Computed values

1. BaSr3IrS6 in R-3c: DFT (r2SCAN) ΔE_mix vs. R-3c Ba4IrS6 and R-3c Sr4IrS6 29.52 meV per atom
2. Ba2Sr2IrS6 in R32: LAK ΔE_mix vs. R-3c Ba4IrS6 and R-3c Sr4IrS6 17.75 meV per atom